Ba₂MgInZn₂Ga₄ (C222), -1% isotropic strain within the (001) plane | GGA-PBEsol | lowest optical-branch frequency at the BZ center (negative for an imaginary mode) 53.45 cm-1
HfZrS₂Se₂ (Cm), under uniaxial strain of +3% in the [010] direction, other dimensions fixed | r2SCAN+D3(BJ) | lowest optical-branch frequency at the BZ center (negative for an imaginary mode) 61.70 cm-1
Ta₃Hg (Pm3̄n) | SevenNet-0 (machine-learned potential) | lowest optical-branch frequency at the BZ center (negative for an imaginary mode) 87.51 cm-1
LaAg₃Si₂ (Cmmm) | HSE | lowest optical-branch frequency at the BZ center (negative for an imaginary mode) 40.36 cm-1
GaAsSSe3 (P1), on the lattice of GaPSSe3 | r²SCAN | lowest optical-branch frequency at the BZ center (negative for an imaginary mode) 55.28 cm-1 | average high-frequency dielectric constant 6.932 | orientationally averaged refractive index in the long-wavelength limit 2.633
InGaPSb (Pmm2) | PET-OMAD-S (machine-learned potential) | lowest optical-branch frequency at the BZ center (negative for an imaginary mode) 29.61 cm-1
LiFe2IO6 (R3) | r²SCAN | lowest optical-branch frequency at the BZ center (negative for an imaginary mode) 101.3 cm-1
SrRh2As2 (I4/mmm), +3.6% uniaxial strain along [001] | GGA-PBEsol | lowest optical-branch frequency at the BZ center (negative for an imaginary mode) 92.88 cm-1
NbCuZn (Cmcm) | GGA-PBEsol | lowest optical-branch frequency at the BZ center (negative for an imaginary mode) 82.27 cm-1 | EPC constant λ 0.660 | electron MFP at 300 K 2.279 nm
gallium(III) antimonide, applied [001]–[110] shear of +2.4% | r²SCAN | lowest optical-branch frequency at the BZ center (negative for an imaginary mode) 220.0 cm-1 | lattice thermal conductivity (κ_xx + κ_yy + κ_zz)/3 at 300 K 36.81 W/(m·K) | mean phonon thermal conductivity κ_ph at 300 K, excluding phonon-isotope scattering 37.75 W/(m·K); vs observed: unstrained GaSb (cubic, F-43m): thermal conductivity = 0.35 W/(cm K) (298 K)
Na3TeF (Pm-3m), -2.4% biaxial strain in the (001) plane, other dimensions held | HSE | lowest optical-branch frequency at the BZ center (negative for an imaginary mode) 116.5 cm-1
Ti₃Pt₂Si (P4/mmm) | PET-OMat-S (machine-learned potential) | lowest optical-branch frequency at the BZ center (negative for an imaginary mode) 60.93 cm-1
BiSbO4 (I41/a) | r²SCAN | lowest optical-branch frequency at the BZ center (negative for an imaginary mode) 65.23 cm-1
MgCdSe₂ (P4̄m2), +0.75% isotropic strain within the (100) plane | GGA-PBEsol | lowest optical-branch frequency at the BZ center (negative for an imaginary mode) 39.74 cm-1
Y₂Cu₃In (Cm) | MACE-MPA-0 (machine-learned potential) | lowest optical-branch frequency at the BZ center (negative for an imaginary mode) 76.74 cm-1
YMn₂Sn₂ (I4/mmm) | PET-OMat-S (machine-learned potential) (remark: not the ground state) | lowest optical-branch frequency at the BZ center (negative for an imaginary mode) 73.86 cm-1
molybdenum diarsenide (C2/m), -0.8% isotropic strain within the (001) plane | GGA-PBEsol | lowest optical-branch frequency at the BZ center (negative for an imaginary mode) 139.5 cm-1
LiSn₂Br₅ (P1̄), lattice parameters set to LiSn₂Cl₅ values | HSE | lowest optical-branch frequency at the BZ center (negative for an imaginary mode) -89.98 cm-1
Sr₂Mg₃O₅ (Immm), uniaxial [001] strain of +1.6% | GGA-PBEsol | lowest optical-branch frequency at the BZ center (negative for an imaginary mode) -99.57 cm-1 | average high-frequency dielectric constant 3.821 | orientationally averaged refractive index in the long-wavelength limit 1.955
Al₄AsSb₃ (R3m) | r²SCAN | lowest optical-branch frequency at the BZ center (negative for an imaginary mode) 46.33 cm-1
CsRbThPbS₄ (P2/m) | r²SCAN | lowest optical-branch frequency at the BZ center (negative for an imaginary mode) 40.24 cm-1
La₂S₂BrI (Pmm2) | MACE-MPA-0+D3(BJ) (machine-learned potential) (remark: doubtful: it relaxed to a cell whose proportions differ from the given one's by over 8%) | lowest optical-branch frequency at the BZ center (negative for an imaginary mode) 14.17 cm-1
tetragonal LaVO4 (I41/amd) | PET-OMAD-S (machine-learned potential) | lowest optical-branch frequency at the BZ center (negative for an imaginary mode) 78.96 cm-1
TiAgB (Cmcm), +2.4% isotropic strain within the (100) plane | MACE-MPA-0 (machine-learned potential) | lowest optical-branch frequency at the BZ center (negative for an imaginary mode) 101.1 cm-1